Simulation summary

Formula	Space group	Case	Functional	Remark	Result
C1 Ti1	No. 225	B interstitial, ground-state configuration, B adjacent to 4 C and 4 Ti	DFT (r2SCAN)	-	vibrational energy ħω of B in the fixed host (lowest of three modes) 85 meV; vibrational energy ħω of B in the fixed host (middle of three modes) 85 meV; vibrational energy ħω of B in the fixed host (highest of three modes) 85 meV
Ni3Al	Pm-3m	interstitial B, most stable site, B next to 6 Ni	DFT (r2SCAN)	run without spin, though r2SCAN would give the crystal moments	vibrational energy ħω of B in the fixed host (lowest of three modes) 87 meV; vibrational energy ħω of B in the fixed host (middle of three modes) 87 meV; vibrational energy ħω of B in the fixed host (highest of three modes) 87 meV
Rh1 Si1	No. 62	B at a vacancy trap on the Si sublattice, B adjacent to 6 Rh and 2 Si	DFT (r2SCAN)	-	vibrational energy ħω of B in the fixed host (lowest of three modes) 28 meV; vibrational energy ħω of B in the fixed host (middle of three modes) 37 meV; vibrational energy ħω of B in the fixed host (highest of three modes) 45 meV
Si1 Ti1	No. 62	B hopping between interstitial positions, top of the minimum-energy path for diffusion along [010], 2 Ti and 2 Si in the coordination shell of B	DFT (r2SCAN)	-	vibrational energy ħω of B in the fixed host (lower of two modes across the path) 84 meV; vibrational energy ħω of B in the fixed host (higher of two modes across the path) 112 meV
Al1 Os1	No. 221	B at a vacancy trap on the Al sublattice, B adjacent to 8 Os and 6 Al	DFT (r2SCAN)	-	vibrational energy ħω of B in the fixed host (lowest of three modes) 27 meV; vibrational energy ħω of B in the fixed host (middle of three modes) 27 meV; vibrational energy ħω of B in the fixed host (highest of three modes) 27 meV
W	No. 229	B hopping between interstitial positions, at the highest-energy saddle point for 3D diffusion, B coordinated by 4 W	DFT (r2SCAN)	-	vibrational energy ħω of B in the fixed host (lower of two modes across the path) 99 meV; vibrational energy ħω of B in the fixed host (higher of two modes across the path) 99 meV
Ni3 Si1	No. 221	B interstitial, most favorable position, B 6-fold coordinated by Ni	DFT (r2SCAN)	-	vibrational energy ħω of B in the fixed host (lowest of three modes) 96 meV; vibrational energy ħω of B in the fixed host (middle of three modes) 96 meV; vibrational energy ħω of B in the fixed host (highest of three modes) 96 meV